{"formula": "SiSeS", "sg": "I2₁2₁2₁, #24", "xc": "LDA", "energy of mixing from SiS2 and SiSe2 in the I-42d structure [meV/atom]": 5.785}